First-principles data

BaPdP in I4₁md, (100) face, 8.7-Å-thick slab by TM -> work function 2.71 eV
Co₂Pd₂Ni₅ in C2/m, (100) face, 5.1-Å-thick slab by r2SCAN -> work function 4.36 eV
Ti₄PtZn, slab cut parallel to the (101) plane, with a thickness of about 9 Å by r2SCAN -> work function 3.20 eV
Ba₂LaRh in P4/nmm, (100) face, 6.1-Å-thick slab by r2SCAN+rVV10 -> work function 2.51 eV
TiTaAl₂C₄ in C2/m, (010) face, 7.7-Å-thick slab by r2SCAN -> work function 4.79 eV
HfNb2N in P4/nmm, (100) surface, 6.5 Å film by PBEsol -> work function 3.67 eV
Y₆Rh₅Pd in Cmmm, (010) face, 21.5-Å-thick slab by HSE06 -> work function 3.49 eV
Ti₂Rh₆B in Fm3̄m, (111) face, 4.5-Å-thick slab by HISS -> work function 5.00 eV
Ti₇Nb₃, slab cut parallel to the (100) plane, approximately 13 Å thick, indexed in the ordered unit cell, with Ta on the outermost Ti sites by HISS -> work function 3.60 eV
WPt₄ in I4/m, (110) face, 8.8-Å-thick slab by optB86b-vdW -> work function 5.21 eV
indium bismuthide in P4/nmm, (101) face, 6.9-Å-thick slab by HSE12+SOC -> work function 4.13 eV
KRh₂As₂ in I4/mmm, (101) face, 11.4-Å-thick slab by MS0 -> work function 4.18 eV
CoAgCu in C2/m, (100) face, 11.9-Å-thick slab by r2SCAN -> work function 4.07 eV
Sc2NiIn2Sn4 in Cmmm, (100) surface, 8.5 Å film by HSE06 -> work function 4.21 eV
Zr₄TaN₄ in I4/m, (001) face, 4.6-Å-thick slab by HISS -> work function 2.75 eV
CeRuSn in C2/m, (001) face, 19.2-Å-thick slab by r2SCAN+SOC -> work function 4.12 eV